[r2SCAN] hexagonal GaN, silicon-manganese pair (Si_Ga–Mn_Ga), charge-state-specific ground-state geometry (remark: not checked against measurements): Ω_rel for q = +1 with EF at the valence-band maximum = -3.5 Å3, ΔV_rel (q = +1, EF = EC) = 2.2 Å3, biaxial strain coefficient of the formation energy ((001) plane, tensile strain positive) in charge state +1, Fermi energy at the valence-band maximum = 18 meV/%, minimum ∂E_form/∂ε over orientations, uniaxial tension along [100] with lateral relaxation, charge state +1, Fermi level at Ev = -20 meV/%, formation energy change per unit tensile strain under [100] uniaxial stress, highest value over orientations, q = +1, EF at the valence band maximum = 19 meV/%
[HSE06 on r2SCAN+rVV10 geometries] Janus monolayer Pb₂SSe of SnS type with Pb–S in the top sublayer and Pb–Se in the bottom sublayer, with no polar displacement, on the polar form's lattice (remark: not checked against measurements): energy referenced to the polar state = 4.63 meV per 4-atom cell
[r2SCAN on HSE06 geometries] tetragonal HfSiO₄ (space group #141), silicon-aluminum pair (Si_Hf–Al_Si), charge -2, spin 1/2, about C1 symmetry, nucleus: O with 1 Si at 1.60 Å and 1 Hf at 2.14 Å, 2.42 Å from the atom with the most spin: ¹⁷O NQCC = 2.49 MHz, N↑ − N↓ in the atom's Voronoi cell = 0.062 electrons
[r2SCAN-D4//ωB97X-D3(BJ)] entrance complex for the In(CH₂)(CH₃)₂ + OH abstraction channel of the gas-phase O + In(CH₃)₃ reaction, S = 1 (remark: not checked against measurements): enthalpy relative to the separated reactants at 298 K = -137.6 kJ/mol
[optB88-vdW//rev-vdW-DF2] Al(CH₃)₂Cl₂* → Al(CH₃)₂Cl* + Cl* step on a θ-CuAl₂(101) slab with mixed Al/Cu termination (remark: the same calculation in rev-vdW-DF2 missed its lab check): activation barrier relative to the adsorbed reactant = 0.26 eV
[r2SCAN on r2SCAN+rVV10 geometries] bare, distorted (100) surface of cubic TaN, Si atom (bonded to 4 F, and to N and Ta of the surface) of intact adsorbed SiF4, surface coverage 0.65 nm⁻² (remark: the thin slab distorts; the surface is metastable, as it has a lower form; partly dissociated, with a bond stretched by over 18%): ground-state Bader charge of Si = 2.21 e, Bader charge of Si with the core hole (hole charge included) = 2.13 e, core-hole-induced increase in the adsorbate's Bader electron count (overestimates CT) = 0.80
[rev-vdW-DF2] surface step IrF* + H* → Ir* + HF* on an Ir(100) surface (remark: this method puts whole depositions too far uphill): reaction energy E_rxn, non-interacting separate adsorbates = 1.49 eV
[r2SCAN ΔSCF] amorphous GaZnO_x (Ga/Zn = 2/1), Zn atom (neighbours O at 1.94, 1.96, 1.99 and 2.01 Å; nearest metal Zn at 3.01 Å), quenched, defect-free, sample ID 4 (remark: not checked against measurements; a learned potential made the glass): Zn 2p XPS binding energy shift vs. the mean over Zn atoms in the defect-free film = -0.30 eV
[r2SCAN+rVV10] clean germanium (001) surface with a 2×1 reconstruction, reaction SiF4(g) → SiF3* + F* (dissociative adsorption; the two halves go to the two atoms of one dimer) at whichever two nearby dimer atoms give the lowest path (bare Ge and bare Ge), 2.56 nm² surface cell: d(Si–Ge) at the TS (bond formed) = 2.56 angstrom, d(F–Ge) at the TS (bond formed) = 2.16 angstrom, TS bond length of the Si–F bond that is cleaved = 1.75 angstrom, νi(TS), lower bound = 99 cm^-1
[r2SCAN+rVV10 with HSE06 band edges + a polaron self-interaction correction] cubic Mg₃CdTe₄ (space group #215), arsenic atom occupying a tellurium lattice site (As_Te), alloy with an ordered atomic arrangement (remark: such peaks were too low in GaN; this method missed its lab check on levels): emission peak energy for radiative electron capture in charge state 0 = 1.44 eV
[HSE06] orthorhombic HfO₂ (space group #29), nitrogen atom occupying an oxygen lattice site (N_O), at the O site with 4 Hf neighbors (average distance 2.18 Å), spin moment 0 μB in the +5 charge state and 1 μB in the +4 charge state, with the +5 charge state in a metastable structure (remark: it has rearranged away from the named sites; one charge is never the lowest (negative U); an unsure charge correction; a lower structure may be missing; such values missed their lab check): spectral width of the emission at T = 0 K (e⁻ capture, initial q = +5) = 0.57 eV
[r2SCAN on r2SCAN+rVV10 geometries] hydroxylated MgO(111), with 13.1 bridging OH per nm², surface O atom (bonded to H and 2 Mg, and to Si of the adsorbate; donating an H bond to Cl; 0.3 Å above the adsorbate-free surface's top heavy atom; one of 2 alike) beside reacted SiH2Cl2 (split into SiH2 (on O) and 2 × Cl (with no bond to the surface)), coverage 1.09 per nm² (remark: other products may be lower): ground-state Bader charge of O = -1.56 e, Bader charge of O with the core hole (hole charge included) = -0.92 e
[harmonic transition-state theory on RPBE//rev-vdW-DF2] AlClI₂* → AlI₂* + Cl* on Al/Cu-terminated η2-CuAl(001) (axes b < c < a): log10 of the rate constant of the forward reaction in s⁻¹ at 200 °C = 7.8, log10 of the rate constant of the forward reaction in s⁻¹ at 300 °C = 8.7, log10 of the rate constant of the forward reaction in s⁻¹ at 400 °C = 9.3, log10 of the site-normalized backward rate constant in s⁻¹ at unit coverages, 300 °C = 9.1, log₁₀ of the surface reaction probability per collision from the gas phase at 300 °C = 0.0
[r2SCAN] orthorhombic TiSi (space group #62), Ptᵢ diffusion, axes b < c < a (remark: not checked against measurements): Em along [010] = 1.76 eV, activation energy for migration in three dimensions = 1.96 eV, dissolution energy of Pt at the rate-limiting saddle point (reference: bulk platinum) = 4.69 eV, ΔE (true interstitial − most stable form, on a host atom's site) = 0.02 eV, diffusion barrier between interstitial sites, excluding paths that rest on a host atom's site = 1.75 eV
[rev-vdW-DF2] H abstraction from HCOOH* to give COOH* and H* on Ru(101̄5) bearing 1.8 PhEt per nm², 1.69 nm² cell, PhEt: ethylbenzene (remark: this method missed its lab check on clean surfaces' barriers; the saddle is mainly another motion than the bond's breaking): reverse activation barrier from the separately adsorbed products = 0.77 eV
[HSE06] O vacancy near the interface of orthorhombic HfO₂(100) on amorphous Al₂O₃, 5.8 Å inside o-HfO₂ from interface #2, site with 3 Hf neighbours (remark: one site in one model; this method missed its lab check): a_iso (177Hf, atom with the most spin, q = +1) = 187.8 MHz
[HSE06 ΔSCF on r2SCAN+rVV10 geometries] α-cristobalite SiO₂ (101) with silanol number αOH = 4.9 nm⁻² (single silanols), Cl atom (in Cl2HO3Si; bonded to Si; one of 2 alike) of the adsorbed product of the step O-SiHCl2* + O3 → O-SiCl2(OOOH)* (earlier: SiHCl3 binds at O-H and loses Cl as HCl), surface coverage 0.61 nm⁻² (remark: its lab check passed, but had no case like this; the product may have lower forms): Cl 2p3/2 core ionization energy (relative to the vacuum level of the surface with no adsorbate, calibrated using one experimental peak) = 206.11 eV
[r2SCAN] HfO₂ (polar orthorhombic, Pca2_1) with Ca on 3.12% of cation sites and O-site vacancies of which 1.56% of O sites are compensating and 1.56% uncompensated, 0 GPa, Hf₃₁CaO₆₂ quasirandom supercell, single configuration (remark: not checked against measurements): K_VRH = 213 GPa, shear modulus G (VRH) = 108 GPa
[RPBE//rev-vdW-DF2] the reaction SiH2Cl2* → SiHCl2* + H* on Si-terminated CoSi2(111) precovered with 0.7 iPr-dad per nm², 1.49 nm² cell, iPr-dad: 1,4-diisopropyl-1,4-diazabutadiene (remark: the saddle is mainly another motion than the bond's breaking; the clean surface's cell may differ in width; the clean surface's value is doubtful): transition-state destabilization relative to the clean surface, both energies referenced to the gas (positive = less stable) = 0.11 eV
[r2SCAN+rVV10] (110)-oriented silicon with hydrogen surface termination outside the reaction site, band of the Si-H stretch of SiH bonded to Ge and two Si (one mode per cell) beside the reacting site before the step SiH2Cl2(g) → SiH2Cl* + Cl* (at two bonded surface atoms (bare Si and bare Ge)), cell area 1.3 nm² (remark: not checked against measurements): infrared band strength per cell for out-of-plane polarisation = 4.8 km/mol
[HSE06 at r2SCAN's lattice] cubic ZnTe, vacancy-chlorine pair (V_Zn–Cl_Te), charge -1, C3v symmetry, local vibrational mode: the only one, mostly of atoms other than the defect's Cl, in a phonon gap (remark: its lab check passed, but had no case like this): harmonic vibrational frequency (64-site supercell, single k-point) = 151 cm^-1
[DD-PBE0] interstitial H in amorphous In-Sn-Zn oxide (In:Sn:Zn = 4:1:1) (remark: a learned potential made the glass; not checked against measurements): RMS deviation of the transition level E(+1/-1) from its site average (only the hydride considered at q = -1) = 0.20 eV
[r2SCAN] cubic RuAl (space group #221), Cu-Cu pair (Cu on Ru's site), CsCl prototype, 108 sites in the supercell, d = 5.19 Å, site distance 5.17 Å, common host neighbours: 1: change in relaxation volume upon pair formation = -0.2 Å3, maximum host-atom displacement = 0.06 angstrom, Bader charge on Cu = -0.75 e, shortest Cu-Al interatomic distance = 2.60 angstrom, displacement of Cu from the ideal lattice site = 0.01 angstrom
[HSE06-D3(BJ)//r2SCAN+rVV10] otherwise H-covered 4H-SiC(000-1), reaction GeH4(g) → GeH3* + H* (dissociative adsorption) at two neighbouring top atoms (bare C and bare C), 0.98 nm² cell (remark: r2SCAN+rVV10 missed its lab check on barriers; a lower path may exist; a spin crossing wasn't calculated; its electronic state is in doubt; the saddle covers only part of the step): forward reaction barrier from the adsorbed state = 0.10 eV, apparent activation energy (TS relative to the separated reactants) = -0.27 eV, ΔE‡_rev = 4.21 eV, overall energy barrier (largest rise from any state to a later one) = 0.10 eV